Calculated properties

- monoclinic YNbO4 in P2/c: DFT (PBE) separation of the closest pair of atoms 1.856 Å
- PdNiSi2 in P21: DFT (PBEsol) separation of the closest pair of atoms 2.391 Å
- monoclinic In3PAs2 in C2: DFT-LDA separation of the closest pair of atoms 2.527 Å
- monoclinic Y2Hf2O7 in C2/m: DFT (PBEsol) separation of the closest pair of atoms 1.940 Å
- Ti5NbN6 in C2/m: DFT (PBEsol) separation of the closest pair of atoms 2.069 Å
- monoclinic Ir2GeSi in P2_1: DFT (PBE) separation of the closest pair of atoms 2.503 Å
- theta-Al2O3: r2SCAN meta-GGA separation of the closest pair of atoms 1.754 Å
- monoclinic Mn2V2O7 in C2/m: DFT (PBEsol) separation of the closest pair of atoms 1.732 Å